Calculated properties

## In14GaBi (P4/mmm, no. 123)
DFT-r2SCAN results
mean atoms-in-molecules (AIM) basin volume for In: 26.2 Å^3
mean atoms-in-molecules (AIM) basin volume for Ga: 23.5 Å^3
mean atoms-in-molecules (AIM) basin volume for Bi: 31.3 Å^3

## YPd8P2 (C2/m)
DFT-r2SCAN results
mean atoms-in-molecules (AIM) basin volume for Y: 15.0 Å^3
mean atoms-in-molecules (AIM) basin volume for Pd: 16.6 Å^3
mean atoms-in-molecules (AIM) basin volume for P: 13.3 Å^3

## Y2Au2In (P4/mbm)
DFT-r2SCAN results
mean atoms-in-molecules (AIM) basin volume for Y: 15.6 Å^3
mean atoms-in-molecules (AIM) basin volume for Au: 28.6 Å^3
mean atoms-in-molecules (AIM) basin volume for In: 28.6 Å^3

## Er(ClO4)3 (P63/m)
DFT-r2SCAN results
mean atoms-in-molecules (AIM) basin volume for Er: 12.1 Å^3
mean atoms-in-molecules (AIM) basin volume for Cl: 5.1 Å^3
mean atoms-in-molecules (AIM) basin volume for O: 14.4 Å^3

## Ca2Au3Al4Si2 (Cmmm, no. 65)
DFT-r2SCAN results
mean atoms-in-molecules (AIM) basin volume for Ca: 13.9 Å^3
mean atoms-in-molecules (AIM) basin volume for Au: 35.6 Å^3
mean atoms-in-molecules (AIM) basin volume for Al: 8.2 Å^3
mean atoms-in-molecules (AIM) basin volume for Si: 23.6 Å^3

## La6ZnGe (I4/mmm)
DFT-r2SCAN results
mean atoms-in-molecules (AIM) basin volume for La: 31.0 Å^3
mean atoms-in-molecules (AIM) basin volume for Zn: 28.0 Å^3
mean atoms-in-molecules (AIM) basin volume for Ge: 30.3 Å^3

## fcc praseodymium (Fm-3m, no. 225)
DFT-r2SCAN results
mean atoms-in-molecules (AIM) basin volume for Pr: 36.4 Å^3

## Sr2YHfAs4 (P2/m, no. 10)
r²SCAN+rVV10 results
mean atoms-in-molecules (AIM) basin volume for Sr: 19.2 Å^3
mean atoms-in-molecules (AIM) basin volume for Y: 15.5 Å^3
mean atoms-in-molecules (AIM) basin volume for Hf: 14.9 Å^3
mean atoms-in-molecules (AIM) basin volume for As: 34.5 Å^3

## Ce3AsS5Cl2 (Cc, no. 9)
DFT-r2SCAN results
mean atoms-in-molecules (AIM) basin volume for Ce: 19.9 Å^3
mean atoms-in-molecules (AIM) basin volume for As: 18.2 Å^3
mean atoms-in-molecules (AIM) basin volume for S: 26.9 Å^3
mean atoms-in-molecules (AIM) basin volume for Cl: 28.9 Å^3

## C5H6N6 (P2/c, no. 13)
r²SCAN+rVV10 results
mean atoms-in-molecules (AIM) basin volume for C: 8.3 Å^3
mean atoms-in-molecules (AIM) basin volume for H: 5.5 Å^3
mean atoms-in-molecules (AIM) basin volume for N: 13.9 Å^3

## La3Rh2Cu2Ge4 (Immm, no. 71)
DFT-r2SCAN results
mean atoms-in-molecules (AIM) basin volume for La: 22.1 Å^3
mean atoms-in-molecules (AIM) basin volume for Rh: 18.9 Å^3
mean atoms-in-molecules (AIM) basin volume for Cu: 18.3 Å^3
mean atoms-in-molecules (AIM) basin volume for Ge: 20.6 Å^3

## ScFeRuSi2 (I-4m2, no. 119)
DFT-r2SCAN results
mean atoms-in-molecules (AIM) basin volume for Sc: 11.2 Å^3
mean atoms-in-molecules (AIM) basin volume for Fe: 12.4 Å^3
mean atoms-in-molecules (AIM) basin volume for Ru: 19.5 Å^3
mean atoms-in-molecules (AIM) basin volume for Si: 15.9 Å^3

## CuAlTeSe (Cc, no. 9)
DFT-r2SCAN results
mean atoms-in-molecules (AIM) basin volume for Cu: 16.2 Å^3
mean atoms-in-molecules (AIM) basin volume for Al: 7.5 Å^3
mean atoms-in-molecules (AIM) basin volume for Te: 40.4 Å^3
mean atoms-in-molecules (AIM) basin volume for Se: 33.4 Å^3

## BaCaAu2P2 (P-3m1, no. 164)
DFT-r2SCAN results
mean atoms-in-molecules (AIM) basin volume for Ba: 25.7 Å^3
mean atoms-in-molecules (AIM) basin volume for Ca: 13.3 Å^3
mean atoms-in-molecules (AIM) basin volume for Au: 25.8 Å^3
mean atoms-in-molecules (AIM) basin volume for P: 24.1 Å^3

## MnSe5 (P2/m, no. 10)
r²SCAN+rVV10 results
mean atoms-in-molecules (AIM) basin volume for Mn: 10.3 Å^3
mean atoms-in-molecules (AIM) basin volume for Se: 25.1 Å^3

## Pu2SbTe (P4/mmm, no. 123)
r²SCAN+rVV10 results
mean atoms-in-molecules (AIM) basin volume for Pu: 23.8 Å^3
mean atoms-in-molecules (AIM) basin volume for Sb: 39.6 Å^3
mean atoms-in-molecules (AIM) basin volume for Te: 38.1 Å^3

## MgRh2Bi (P4/mmm)
DFT-r2SCAN results
mean atoms-in-molecules (AIM) basin volume for Mg: 5.4 Å^3
mean atoms-in-molecules (AIM) basin volume for Rh: 20.6 Å^3
mean atoms-in-molecules (AIM) basin volume for Bi: 20.6 Å^3

## TiNb3N4 (Pm-3m, no. 221)
DFT-r2SCAN results
mean atoms-in-molecules (AIM) basin volume for Ti: 8.3 Å^3
mean atoms-in-molecules (AIM) basin volume for Nb: 10.8 Å^3
mean atoms-in-molecules (AIM) basin volume for N: 10.8 Å^3

## Ba2NiPdZn6 (Fm-3m)
DFT-r2SCAN results
mean atoms-in-molecules (AIM) basin volume for Ba: 27.5 Å^3
mean atoms-in-molecules (AIM) basin volume for Ni: 16.4 Å^3
mean atoms-in-molecules (AIM) basin volume for Pd: 23.5 Å^3
mean atoms-in-molecules (AIM) basin volume for Zn: 21.1 Å^3

## LiTlSeO4 (P63, no. 173)
DFT-r2SCAN results
mean atoms-in-molecules (AIM) basin volume for Li: 3.1 Å^3
mean atoms-in-molecules (AIM) basin volume for Tl: 30.3 Å^3
mean atoms-in-molecules (AIM) basin volume for Se: 8.3 Å^3
mean atoms-in-molecules (AIM) basin volume for O: 17.4 Å^3

## VPd9Bi2 (P4/mmm, no. 123)
DFT-r2SCAN results
mean atoms-in-molecules (AIM) basin volume for V: 10.5 Å^3
mean atoms-in-molecules (AIM) basin volume for Pd: 16.5 Å^3
mean atoms-in-molecules (AIM) basin volume for Bi: 18.7 Å^3

## Y2PtSi2 (P4/mbm, no. 127)
DFT-r2SCAN results
mean atoms-in-molecules (AIM) basin volume for Y: 15.5 Å^3
mean atoms-in-molecules (AIM) basin volume for Pt: 27.2 Å^3
mean atoms-in-molecules (AIM) basin volume for Si: 18.8 Å^3

## Ba2LaTeO6 (C2/m, no. 12)
DFT-r2SCAN results
mean atoms-in-molecules (AIM) basin volume for Ba: 24.2 Å^3
mean atoms-in-molecules (AIM) basin volume for La: 17.8 Å^3
mean atoms-in-molecules (AIM) basin volume for Te: 11.3 Å^3
mean atoms-in-molecules (AIM) basin volume for O: 15.0 Å^3

## RbK2NpBr6 (P21/c)
r²SCAN+U results
mean atoms-in-molecules (AIM) basin volume for Rb: 29.1 Å^3
mean atoms-in-molecules (AIM) basin volume for K: 23.7 Å^3
mean atoms-in-molecules (AIM) basin volume for Np: 22.1 Å^3
mean atoms-in-molecules (AIM) basin volume for Br: 46.3 Å^3

## Cs6Po2Se (Immm, no. 71)
r²SCAN+rVV10 results
mean atoms-in-molecules (AIM) basin volume for Cs: 43.6 Å^3
mean atoms-in-molecules (AIM) basin volume for Po: 71.3 Å^3
mean atoms-in-molecules (AIM) basin volume for Se: 53.1 Å^3

## C14H12Fe2N2O6 (P21/c)
r²SCAN+rVV10 results
mean atoms-in-molecules (AIM) basin volume for N: 10.7 Å^3
mean atoms-in-molecules (AIM) basin volume for H: 6.7 Å^3
mean atoms-in-molecules (AIM) basin volume for Fe: 9.2 Å^3
mean atoms-in-molecules (AIM) basin volume for C: 10.0 Å^3
mean atoms-in-molecules (AIM) basin volume for O: 19.9 Å^3

## Rb5AuP2 (P63/mmc, no. 194)
r²SCAN+rVV10 results
mean atoms-in-molecules (AIM) basin volume for Rb: 31.3 Å^3
mean atoms-in-molecules (AIM) basin volume for Au: 34.3 Å^3
mean atoms-in-molecules (AIM) basin volume for P: 45.2 Å^3

## Pd2Pt5P2 (P-1, no. 2)
DFT-r2SCAN results
mean atoms-in-molecules (AIM) basin volume for Pd: 14.8 Å^3
mean atoms-in-molecules (AIM) basin volume for Pt: 17.1 Å^3
mean atoms-in-molecules (AIM) basin volume for P: 11.0 Å^3

## Sr3Fe2GeO9 (P-3m1, no. 164)
r²SCAN+U results
mean atoms-in-molecules (AIM) basin volume for Sr: 14.9 Å^3
mean atoms-in-molecules (AIM) basin volume for Fe: 6.7 Å^3
mean atoms-in-molecules (AIM) basin volume for Ge: 5.9 Å^3
mean atoms-in-molecules (AIM) basin volume for O: 11.8 Å^3

## Zr3Pt3Zn2Al (Amm2, no. 38)
DFT-r2SCAN results
mean atoms-in-molecules (AIM) basin volume for Zr: 13.7 Å^3
mean atoms-in-molecules (AIM) basin volume for Pt: 26.5 Å^3
mean atoms-in-molecules (AIM) basin volume for Zn: 14.5 Å^3
mean atoms-in-molecules (AIM) basin volume for Al: 7.7 Å^3

## Sc11Ga4Al9 (Cmmm, no. 65)
DFT-r2SCAN results
mean atoms-in-molecules (AIM) basin volume for Sc: 12.5 Å^3
mean atoms-in-molecules (AIM) basin volume for Ga: 25.3 Å^3
mean atoms-in-molecules (AIM) basin volume for Al: 23.9 Å^3

## Ca2IrZn2 (Immm, no. 71)
DFT-r2SCAN results
mean atoms-in-molecules (AIM) basin volume for Ca: 14.8 Å^3
mean atoms-in-molecules (AIM) basin volume for Ir: 34.7 Å^3
mean atoms-in-molecules (AIM) basin volume for Zn: 20.9 Å^3